1. intermetallic NbW<sub>2</sub>Mo<sub>9</sub> in Immm: r2SCAN-L average DOS within approximately ±0.4 eV of the Fermi level 0.577 states/eV per atom
2. CdTa<sub>3</sub>B<sub>8</sub> (cadmium tantalum boride) in P6/mmm: HSE06 average DOS within approximately ±0.4 eV of the Fermi level 0.219 states/eV per atom
3. HfPd<sub>2</sub>Te<sub>6</sub> (hafnium palladium telluride) in R-3: WC average DOS within approximately ±0.4 eV of the Fermi level 0.550 states/eV per atom
4. intermetallic Ca<sub>2</sub>La<sub>4</sub>Pd<sub>3</sub>Pt<sub>3</sub> in I4/mmm: r2SCAN+SOC average DOS within approximately ±0.4 eV of the Fermi level 0.527 states/eV per atom
5. ordered Ta<sub>0.5</sub>Nb<sub>0.5</sub>W<sub>5</sub> in P-1: HSE06 average DOS within approximately ±0.4 eV of the Fermi level 0.293 states/eV per atom
6. Si<sub>11</sub>C in P3m1: PBEsol average DOS within approximately ±0.4 eV of the Fermi level 0.092 states/eV per atom
7. BaSrFe<sub>2</sub>Rh<sub>2</sub>P<sub>4</sub> in C222: rev-vdW-DF2 average DOS within approximately ±0.4 eV of the Fermi level 0.474 states/eV per atom, ΔE<sub>mix</sub> vs. I-4m2 BaFeRhP<sub>2</sub> and I-4m2 SrFeRhP<sub>2</sub> 7.100 meV/atom
8. Sr2PdAl2Ga in P-6m2: r2SCAN average DOS within approximately ±0.4 eV of the Fermi level 0.568 states/eV per atom, highest Gamma-point phonon wavenumber of the calculated cell 295.0 cm-1, ΔE<sub>mix</sub> vs. P-6m2 Sr<sub>2</sub>PdGa<sub>3</sub> and P-6m2 Sr<sub>2</sub>PdAl<sub>3</sub> -31.17 meV/atom
9. InAl6Sb3As4 in C2/m, at 4 GPa: HSE06 average DOS within approximately ±0.4 eV of the Fermi level 0.273 states/eV per atom
10. intermetallic Ni<sub>4</sub>NbWAl<sub>6</sub> in C2/m: optB86b-vdW average DOS within approximately ±0.4 eV of the Fermi level 0.583 states/eV per atom
11. CaRu<sub>2</sub>S<sub>5</sub>O in Cm: HSE06 average DOS within approximately ±0.4 eV of the Fermi level 0.210 states/eV per atom
12. intermetallic MgMnPt<sub>2</sub> in Pmmm, uniaxial [110] strain of +0.75%: r2SCAN average DOS within approximately ±0.4 eV of the Fermi level 0.281 states/eV per atom, highest Gamma-point phonon wavenumber of the calculated cell 299.9 cm-1, maximum site-projected spin moment 4.214 μ_B, ΔE vs. the undeformed cell 0.340 meV/atom, uniaxial stress (+ tensile, − compressive) 1.089 GPa
13. PtTiNb<sub>2</sub>S<sub>8</sub> (platinum titanium niobium sulfide) in P3m1, (0001) biaxial strain, ε = +2.4%: LDA average DOS within approximately ±0.4 eV of the Fermi level 0.433 states/eV per atom, ΔE vs. the undeformed cell 11.99 meV/atom, mean biaxial stress (tension positive) 4.478 GPa
14. intermetallic SrPt<sub>4</sub>Ag in F-43m: HISS average DOS within approximately ±0.4 eV of the Fermi level 0.420 states/eV per atom, VRH shear modulus G 62.30 GPa, VRH-averaged elastic modulus E 164.7 GPa, elastic stiffness coefficient c<sub>11</sub> 222.4 GPa, elastic stiffness coefficient c<sub>12</sub> 119.4 GPa, elastic stiffness coefficient c<sub>44</sub> 70.76 GPa
15. intermetallic VW in Fd-3m, (2,2) superlattice: r2SCAN average DOS within approximately ±0.4 eV of the Fermi level 0.931 states/eV per atom, orientationally averaged unscreened plasma frequency 7.247 eV, orientation-averaged ρλ product 5.840 10⁻¹⁶ Ω m²
16. HfTi<sub>4</sub>S<sub>4</sub>Se<sub>6</sub> in P3m1, uniaxial [1-100] strain of -3.6%: LDA average DOS within approximately ±0.4 eV of the Fermi level 0.350 states/eV per atom